DFT results

We ran r2SCAN+D3(BJ)-ATM+SOC on PtPd$_3$ [No. 65] and found that its density of states N(E) averaged over approximately E$_F$ ± 0.2 eV is 1.724 states/eV per atom and its average band velocity magnitude at E$_F$ is 2.695 10⁵ m/s.